Zn2Rb2O3 (space group C2/m) by r²SCAN → DOS effective mass m_d* of the conduction band 0.33 m_0, 300 K effective density of conduction-band states N_C 4.8e+18 cm⁻³, CB1–CB2 separation 2.93 eV, effective hole mass 2.3 m_0, hole density-of-states effective mass 4.0 m_0, effective density of states in the valence band at 300 K 2e+20 cm⁻³
CrVO4-type VInO4 by r²SCAN → DOS effective mass m_d* of the conduction band 4.6 m_0, 300 K effective density of conduction-band states N_C 2.5e+20 cm⁻³, CB1–CB2 separation 0.10 eV, effective hole mass 1.9 m_0, hole density-of-states effective mass 1.9 m_0, effective density of states in the valence band at 300 K 6.8e+19 cm⁻³